1. amorphous InGaZnO4, Ga atom (bonded to 5 O; to 4 O without the defect; 3.28 Å from the defect) at an O vacancy (charge +2; the missing O was bonded to 2 Ga and 1 Zn; nearest metals Zn at 1.6 Å, Ga at 2.3 Å, Ga at 2.3 Å, Ga at 2.6 Å and Ga at 3.2 Å): r²SCAN (remark: not checked against measurements; a learned potential made the glass; without the cell's charged background, about 0.2 eV higher per unit of positive charge; with the core hole its sign may differ) initial-state Ga 1s binding-energy shift (relative to its element's mean in the defect-free film) 0.09 eV, initial-state Ga 1s binding-energy shift (relative to the same atom without the defect) 0.04 eV